First-principles data

alpha-quartz SiO2, S-O pair (S_O–O_i), charge +1, spin 1/2, about C1 symmetry, nucleus: Si with 3 O at 1.57 to 1.59 Å and 1 S at 2.17 Å, 2.17 Å from the atom with the most spin by PBEsol on HSE06 geometries (remark: the isotropic part lacks core polarization) → isotropic hyperfine constant a(²⁹Si) 16.1 MHz, anisotropic part b of the silicon-29 hyperfine interaction (where A∥ = a + 2b) 0.37 MHz
4H-SiC (P63mc), Sc on Si's site next to a vacancy of Si, on the quasi-cubic site of Si and the quasi-cubic site of Si, net spin 1 μB at charge 0 and 2 μB at charge -1 by HISS (remark: the same atoms are lower as another defect; the spin is unsure; may be a broken-symmetry spin state; such values missed their lab check) → vertical PL energy, conduction band electron captured by the defect at q = 0 1.71 eV, vertical optical ionization energy, electron to the conduction band, initial charge state -1 2.77 eV, vertical emission energy for radiative capture of a hole by the defect in charge state -1 0.91 eV, vertical excitation energy from the VBM to the defect level, initial charge state 0 1.97 eV
cubic CoSi2 (Fm-3m), vacancy-mediated Ir diffusion, substitutional on the Co site, paired with V_Co by optB86b-vdW on r2SCAN geometries (remark: the same calculation in r2SCAN missed its lab check; an upper bound) → Q at fixed vacancy concentration 2.27 eV
perovskite-phase CaTiO3 with Ce occupying 1 of the Ti sites in 8 formula units, stress-free, space group P1, pseudocubic axes a ≤ b ≤ c by DFT-PBEsol (remark: not checked against measurements) → lattice constant a 3.852 angstrom, length of lattice vector b 3.857 angstrom, c 3.880 angstrom, volume per f.u. 57.63 Å³, average cation–anion–cation bond angle between linked octahedra 150.1 degrees, maximum deviation of the cell angles from 90° 1.3 degrees